Simulation summary

* amorphous InGaZnO4, O atom (bonded to 1 In and 3 Zn; 3.23 Å from the defect) at an O vacancy holding one H (charge -1; as H on metal; the missing O was bonded to 1 In and 2 Ga; nearest metals Ga at 1.5 Å, Zn at 1.6 Å, Zn at 2.3 Å, Ga at 2.5 Å and Ga at 3.0 Å): DFT (r2SCAN) (remark: not checked against measurements; a learned potential made the glass; metals trap two of the electrons, and in HSE06 such forms are almost never as stable as charge +1; without the cell's charged background, about 0.2 eV higher per unit of positive charge; with the core hole its sign may differ) initial-state O 1s binding-energy shift (relative to its element's mean in the defect-free film) -0.36 eV, initial-state O 1s binding-energy shift (relative to the same atom without the defect) -0.14 eV